Simulation summary

## ThPtIn (Pnma)
DFT (r2SCAN) results
enthalpy of formation: -1.00 eV atom⁻¹

## Y2ScH3Te3 (P-62m)
r²SCAN+rVV10 results
enthalpy of formation: -1.26 eV atom⁻¹

## sodium antimony disulfide (NaSbS₂) (Fd-3m)
DFT (r2SCAN) results
enthalpy of formation: -0.74 eV atom⁻¹

## CuIrS₃ (P3m1)
DFT (r2SCAN) results
enthalpy of formation: -0.41 eV atom⁻¹